Computed values

Q: What does DFT-r2SCAN give for a Zn atom (bonded to 4 O; 2.66 Å from the defect) at an O vacancy holding two H (charge +2; as one H on metal and a hydroxyl; the missing O was bonded to 4 Zn; nearest metals Zn at 1.8 Å, Zn at 2.1 Å, Zn at 2.7 Å, Zn at 2.9 Å and Ga at 3.5 Å) in amorphous In-Ga-Zn-O (In:Ga:Zn = 1:3:6) (remark: not checked against measurements; a learned potential made the glass; without the cell's charged background, about 0.2 eV higher per unit of positive charge; with the core hole its sign may differ)?
A: The initial-state Zn 1s core-level binding energy shift relative to the Zn average in the defect-free film is 0.11 eV and the initial-state Zn 1s core-level binding energy shift relative to the same atom in the defect-free structure is 0.17 eV.